Simulation summary

crystal, symmetry, theory, elastic constant C33 [GPa], elastic constant C44 [GPa], Poisson's ratio from the Hill-averaged bulk and shear moduli
Ga4TeSeS2, P3m1, DFT (LDA), 39.78, 12.29, 0.251